Calculated properties

compound  space group  system  method  density of states within about 0.4 eV of the Fermi energy [states/eV per atom]
B11 TiAu  P4/nmm  Ag substituting for Au, 1 in 16  DFT (PBEsol)  0.590